crystal  symmetry  system  theory  result  measured
CuInI2  I4/mcm  -  r²SCAN+rVV10  ρ_calc 5.96 g/cm^3; decomposition energy (negative if stable) 125 meV atom⁻¹; cohesive energy Ec 2.74 eV per atom  -
ScRh2Cu5Zn2  P4/mmm  -  DFT (r2SCAN)  net magnetic moment μ 0.0 μB/atom  -
Pb(BF4)2  P-3m1  -  r²SCAN+rVV10  enthalpy of formation -3.0 eV per atom  -
TlGdCu2F8  I422  -  DFT (r2SCAN)  net magnetic moment μ 0.8 μB/atom  -
VOF2  Fdd2  -  DFT (r2SCAN)  ρ_calc 2.63 g/cm^3; cohesive energy Ec 5.28 eV per atom  VOF2 (phase not stated): density 3.396 g/cm³ (293 K, pycnometry)
WNi2Ir4Ga  P4/mmm  -  DFT (r2SCAN)  modulus of rigidity (G) 139 GPa; Young's modulus of elasticity 360 GPa  -
RbCoO2  Cmce  -  DFT (r2SCAN)  ρ_calc 4.29 g/cm^3; cohesive energy Ec 4.23 eV per atom  RbCoO2 (orthorhombic, Pbca): density 4.46 g/cm³ (powder, directly measured, not X-ray density)
NaSnN  P63mc  -  DFT (r2SCAN)  modulus of rigidity (G) 25 GPa; Young's modulus of elasticity 65 GPa  -
K2WBr6  Fm-3m  -  DFT-PBE  net magnetic moment μ 0.2 μB/atom  -
Ca2MnSbO6  P21/c  -  DFT (r2SCAN)  max. AM spin splitting 0.04 eV; average altermagnetic (AM) splitting of opposite-spin bands 0.009 eV; energy of the lowest non-altermagnetic order relative to the lowest altermagnetic order 0.0 meV per magnetic atom  -
CeHf2O6  I4/mmm  -  r²SCAN+U  theoretical Eg (direct) 2.35 eV  -
NaFeO2  Fd-3m  gap: own, wavelength: 589, thickness: 500  r²SCAN+U with independent particles and r²SCAN+U's gap  α at λ = 589 nm 0.02 per μm; maximum theoretical power conversion efficiency (PCE) of a solar absorber layer 500 nm thick 16.0 %; ε∞ (IPA) 4.63  -